First-principles data

formula, system, functional, remark, initial-state ΔBE(In 1s) vs. the In mean in the defect-free film [eV], defect-induced initial-state shift in the In 1s binding energy of the same atom [eV]
amorphous InGaZnO4 of low density (5.24 g/cm³), "In atom (bonded to 5 O; 3.97 Å from the defect) at an O vacancy holding one H (charge +1; as H on metal; the missing O was bonded to 2 Ga and 1 Zn; nearest metals Ga at 1.8 Å, Ga at 2.1 Å, Zn at 2.7 Å, In at 3.6 Å and In at 3.9 Å)", r²SCAN, "not checked against measurements; a learned potential made the glass; without the cell's charged background, about 0.2 eV higher per unit of positive charge; with the core hole its sign may differ", 0.09, 0.04